Computed values

Formula & Space group & Case & Functional & Calculated band-gap energy [eV] & observed \\
\hline
Sr$_{3}$Cu$_{4}$Al$_{2}$ & C2/m, #12 & - & HSE06 & 0.0 & - \\
ScSbSe & P4/nmm & (110) surface, 5.4 Å film & PBEsol & 0.0 & - \\
IrB & Pnma & (010) surface, 7.7 Å film & HSE06 & 0.0 & - \\
PtCu$_{6}$(10-11) surface & R-3m, #166 & t$_{film}$ = 10.4 Å & HSE06 & 0.0 & - \\
LiSeAsS & Cm & (010) surface, 5.3 Å film & HSEsol & 1.7 & - \\
Y$_{2}$GeCl$_{2}$ & R-3m, #166 & atomically thin sheet, 2 monolayers & HSE06+D3 & 0.6 & - \\
CaLa$_{2}$Ni$_{2}$(100) surface & Cmmm, #65 & t$_{film}$ = 4.1 Å & HISS & 0.0 & - \\
EuCuOSe(100) surface & P4/nmm, #129 & t$_{film}$ = 5.9 Å & HSE06 & 0.0 & - \\
In$_{2}$AlP$_{3}$ & Cmc2$_{1}$, #36 & - & HSE12s & 2.1 & - \\
Ti$_{6}$CuAlGa & P-6, #174 & - & HSE06 & 0.0 & - \\
HgZnSSe & P222$_{1}$, #17 & - & AM05 & 0.3 & - \\
Mg$_{2}$IrZn$_{2}$(001) surface & C2/c, #15 & t$_{film}$ = 9.9 Å & HSE06 & 0.0 & - \\
Co$_{2}$PtNi(100) surface & I4/mmm, #139 & t$_{film}$ = 7.2 Å & HSE06 & 0.0 & - \\
CaAu$_{2}$GaGe(100) surface & P4/nmm, #129 & t$_{film}$ = 4.3 Å & HSE06 & 0.0 & - \\
Pt2Pd3Cu & P4/mmm & (110) surface, 7.8 Å film & r2SCAN & 0.0 & - \\
PdAu$_{2}$Sn$_{6}$(100) surface & C2/m, #12 & t$_{film}$ = 5.0 Å & PBEsol & 0.0 & - \\
LaY$_{4}$Al$_{2}$(10-11) surface & R-3m, #166 & t$_{film}$ = 13.5 Å & HSE12s & 0.0 & - \\
PtTe(10-10) surface & P6$_{3}$/mmc, #194 & t$_{film}$ = 11.0 Å & PBEsol & 0.0 & bulk PtTe (orthorhombic): band gap 0 eV (a metal, no gap) \\
Mg$_{3}$Y$_{3}$PtSi$_{2}$(10-10) surface & P-62m, #189 & t$_{film}$ = 18.6 Å & r2SCAN & 0.0 & - \\
CoAsTe(001) surface & P2$_{1}$3, #198 & t$_{film}$ = 5.9 Å & HSE06 & 1.1 & - \\
Mg$_{2}$BiN(11-20) surface & R-3m, #166 & t$_{film}$ = 8.2 Å & HSE06 & 0.0 & - \\
TaNbTe$_{8}$ & P422, #89 & - & PBEsol0 & 0.0 & - \\
TlPbBr$_{3}$ & Cmcm, #63 & - & HISS+SOC & 3.0 & - \\
CaYAgAl(110) surface & F-43m, #216 & t$_{film}$ = 7.7 Å & HSE06 & 0.0 & - \\